| Formula | Case | Method | Average length of the Si–I bonds [Å] | Mean Si-Si bond length [Å] | Shortest intermolecular I···I distance [Å] | Closest approach of iodine and silicon atoms in different molecules [Å] |
|---|---|---|---|---|---|---|
| Si2I6(cr) | crystalline molecular solid, Pnma symmetry, primitive-cell Z = 4 | rev-vdW-DF2 | 2.464 | 2.345 | 4.08 | 4.36 |